Simulation summary

Q: What does r2SCAN+rVV10 give for CsRbK₂Nb₄O₁₂ (space group I4/mmm) (remark: doubtful: the cell and its end members may not have kept one structure)?
A: The mixing energy relative to RbKNb₂O₆ and CsKNb₂O₆ in the P4/mmm structure is 0.976 meV atom⁻¹.